Task: estimate the DFT (PBE) result for Be3VN3 in P-6m2, #187.
Answer: magnetic moment 0.0 Bohr magnetons per atom

Q: What does DFT (r2SCAN) give for LaCoOs3B4 in P-1, #2?
A: The magnetic moment is 0.0 Bohr magnetons per atom.

Q: What does r2SCAN+U+rVV10 give for VMoBr6 in P4_2/m, #84?
A: The magnetic moment is 0.0 Bohr magnetons per atom.

Q: What does DFT (PBE) give for Cr3MnB4 in Pmm2, #25?
A: The magnetic moment is 0.0 Bohr magnetons per atom.

Task: estimate the r2SCAN+U result for Ca2MnOsO6 in P2_1/c, #14.
Answer: magnetic moment 0.0 Bohr magnetons per atom

Q: What does r2SCAN+U give for Na6Ni3Sn7O20 in P2_1/m, #11 (remark: the magnetic order is undecided)?
A: The magnetic moment is 0.0 Bohr magnetons per atom.

Q: What does r2SCAN+U give for CoFeO2(OH)2 in P2_1/c, #14?
A: The magnetic moment is 0.0 Bohr magnetons per atom.

Task: estimate the DFT (r2SCAN) result for CoNi5Rh in Cm, #8.
Answer: magnetic moment 0.9 Bohr magnetons per atom

Task: estimate the DFT (PBE) result for Ta5Si3B in P6_3/mcm, #193.
Answer: magnetic moment 0.0 Bohr magnetons per atom

Task: estimate the r2SCAN+rVV10 result for K3TiS4 in P-42_1c, #114.
Answer: magnetic moment 0.1 Bohr magnetons per atom

Q: What does DFT (r2SCAN) give for W4NiP in P4/mcc, #124?
A: The magnetic moment is 0.0 Bohr magnetons per atom.

Task: estimate the r2SCAN+U result for NiRhF7 in Imma, #74.
Answer: magnetic moment 0.0 Bohr magnetons per atom

Task: estimate the DFT (PBE) result for Sc2Pt2In in P4/mbm, #127.
Answer: magnetic moment 0.0 Bohr magnetons per atom

Task: estimate the DFT (r2SCAN) result for La2AgIn3 in P3m1.
Answer: magnetic moment 0.0 Bohr magnetons per atom

Task: estimate the DFT (r2SCAN) result for Zr2FeCo2NiSi4 in P-4m2, #115.
Answer: magnetic moment 0.0 Bohr magnetons per atom

Task: estimate the DFT (r2SCAN) result for KCrBr3 in C2/c, #15.
Answer: magnetic moment 0.0 Bohr magnetons per atom